Crystal & Space group & Case & Theory & Electron affinity [eV] \\
\hline
Ca$_3$STe$_2$(11$\bar{2}$0) surface & P$\bar{3}$m1 & 6.4 Å thick layer & DFT-PBEsol & 2.9 \\